tetragonal Cs2Ag2Cl5 [P4/mmm, tetragonal]; r²SCAN+rVV10; mean atomic volume: 30 Å3/atom
NaScPaSe4 [Imma]; r²SCAN+rVV10; mean atomic volume: 28 Å3/atom
rhombohedral Sc2PTe [R-3m, rhombohedral]; DFT (r2SCAN); mean atomic volume: 22 Å3/atom
tetragonal FeGa2O4 [I41/amd, tetragonal]; r²SCAN+U; mean atomic volume: 11 Å3/atom
P2Te2S9 [Cc]; r²SCAN+rVV10; mean atomic volume: 24 Å3/atom
Tl3TbBi2Te6 [C2/m]; r²SCAN+rVV10; mean atomic volume: 35 Å3/atom
La2Ir4ZnSb3 [P-4m2]; DFT (r2SCAN); mean atomic volume: 21 Å3/atom
hexagonal SrMg3Pd2 [P6/mmm, hexagonal]; DFT (r2SCAN); mean atomic volume: 22 Å3/atom
tetragonal HfZrZn [I4mm, tetragonal]; DFT (r2SCAN); mean atomic volume: 20 Å3/atom
Y5HfZn6 [Immm]; DFT (r2SCAN); mean atomic volume: 22 Å3/atom
trigonal AlMoSbO6 [P-31c, trigonal]; DFT (r2SCAN); mean atomic volume: 11 Å3/atom
trigonal RbTlMnBr6 [P-31c, trigonal]; r²SCAN+U+rVV10; mean atomic volume: 35 Å3/atom
cubic MoCrCo2 [Fm-3m, cubic]; DFT (r2SCAN); mean atomic volume: 13 Å3/atom
monoclinic Rb3AcBr6 [P21/c, monoclinic]; r²SCAN+rVV10; mean atomic volume: 41 Å3/atom
orthorhombic AuSb2P [Pmm2, orthorhombic]; DFT (r2SCAN); mean atomic volume: 23 Å3/atom
rhombohedral HfNb2Au6 [R-3m, rhombohedral]; DFT (r2SCAN); mean atomic volume: 18 Å3/atom